Calculated properties

Compound; Space group; System; Theory; Remark; Result
ordered Sn0.25Si0.75O2; Immm; under uniaxial strain of -1.5% in the [100] direction; rigid-ion Morse (force field); -; "elastic strain energy 2.686 meV atom⁻¹; stress along the uniaxial loading direction (positive for tension) -6.329 GPa"
ordered Zr0.5Ti0.5S2; P2/m; -3% biaxial strain parallel to (100); MACE-MPA-0+D3(BJ) (machine-learned potential); -; "elastic strain energy 21.37 meV atom⁻¹; average in-plane stress (σ_xx + σ_yy)/2 (tensile > 0) -5.673 GPa"
HfTi3CN2; P1; -2.4% uniaxial strain along [100]; MACE-MPA-0 (machine-learned potential); -; "elastic strain energy 5.769 meV atom⁻¹; stress along the uniaxial loading direction (positive for tension) -6.611 GPa"
KNaTl2Cl8; I-4; -3% uniaxial strain along [100], other dimensions held; r²SCAN; -; "elastic strain energy 3.110 meV atom⁻¹; stress along the uniaxial loading direction (positive for tension) -0.982 GPa"
Cs2 Cu2 Te4 Zr1; C222; -0.75% biaxial strain parallel to (001); PBEsol; -; "elastic strain energy 0.808 meV atom⁻¹; average in-plane stress (σ_xx + σ_yy)/2 (tensile > 0) -0.402 GPa"
C1 Ca2 Ni6 Sn1; R-3m; -2.4% biaxial strain parallel to (0001); PBEsol; -; "elastic strain energy 9.985 meV atom⁻¹; average in-plane stress (σ_xx + σ_yy)/2 (tensile > 0) -4.725 GPa"
Co6 Nb7; R-3m; +1.5% axial strain along [11-20] at fixed cross-section; PET-OMat-S (machine-learned potential); -; "elastic strain energy 2.951 meV atom⁻¹; stress along the uniaxial loading direction (positive for tension) 4.298 GPa"
Sb2AsS2; C2/m; +1.5% biaxial strain in the (001) plane; rVV10; -; "elastic strain energy 2.309 meV atom⁻¹; average in-plane stress (σ_xx + σ_yy)/2 (tensile > 0) 0.935 GPa"
beta-cristobalite silica; I-42d; +1.2% biaxial strain parallel to (100); BKS (force field); doubtful; "elastic strain energy 4.153 meV atom⁻¹; average in-plane stress (σ_xx + σ_yy)/2 (tensile > 0) 3.282 GPa"
ordered InAs0.375Sb0.625; C222; under uniaxial strain of -1.6% in the [100] direction; PBEsol; doubtful; elastic strain energy 1.569 meV atom⁻¹
HfSiO4 (hafnium silicate); Cmmm; -2.4% biaxial strain parallel to (010); MACE-MPA-0 (machine-learned potential); -; "elastic strain energy 27.62 meV atom⁻¹; average in-plane stress (σ_xx + σ_yy)/2 (tensile > 0) -19.24 GPa"
rock-salt scandium nitride; -; +1.5% (110) biaxial strain, out-of-plane dimension fixed; r²SCAN; -; "elastic strain energy 8.379 meV atom⁻¹; average in-plane stress (σ_xx + σ_yy)/2 (tensile > 0) 7.606 GPa"
Ga3In4As4Sb3; R3m; -1% biaxial strain in the (0001) plane; MACE-MPA-0 (machine-learned potential); -; "elastic strain energy 1.917 meV atom⁻¹; average in-plane stress (σ_xx + σ_yy)/2 (tensile > 0) -1.047 GPa"
3R-copper gallium oxide; -; under uniaxial strain of -0.75% in the [11-20] direction; r²SCAN; -; "elastic strain energy 0.473 meV atom⁻¹; stress along the uniaxial loading direction (positive for tension) -1.645 GPa"
tetragonal zircon bismuth vanadate; -; -1.2% biaxial strain parallel to (001); PET-OMat-S (machine-learned potential); -; "elastic strain energy 2.487 meV atom⁻¹; average in-plane stress (σ_xx + σ_yy)/2 (tensile > 0) -2.294 GPa"
Hg2 S6 Sn1 Zn3; P1; under uniaxial strain of -3.6% in the [100] direction; PET-OMAD-S (machine-learned potential); -; "elastic strain energy 3.933 meV atom⁻¹; stress along the uniaxial loading direction (positive for tension) -1.384 GPa"